First-principles data

Cs2TeO2F4 (C2/m, monoclinic), neutral Cs-site vacancy (VCs), 36-atom cell by B3LYP -> calculated maximum bandgap in the neighbourhood of the Fermi energy 4.496 eV, calculated electronic gap between occupied and empty levels 0.362 eV, net spin magnetization integrated over the cell 1 μB, maximum site-projected spin moment 0.278 μB
Al2O3 (alumina) (C2/c, monoclinic), (010) facet, 11.5 Å film by rigid-ion Morse (force field) -> γ_surf 2.32 J/m^2 [lab value: Al2O3 (phase not stated): mean surface energy = 0.905 J/m² (polycrystal)]